a polar o-phase (Pca21) Hf0.5Zr0.5O2 (011) film with 8 layers of metal ions and vacuum on both sides (polar c axis, alternating Hf and Zr planes, 1×2 supercell, 3 OH⁻ adsorbed on the positive surface and 3 H⁺ on the negative surface per 75 Å² cell) was studied in r2SCAN+rVV10 (remark: not checked against measurements; it may have no barrier to the lower form; only metastable), where its mean metal–ligand bond distance ⟨d⟩ in metal layer 7 numbered from the positive polar face equals 2.134 Å and its mean metal–ligand bond distance ⟨d⟩ in metal layer 8 numbered from the positive polar face equals 2.072 Å.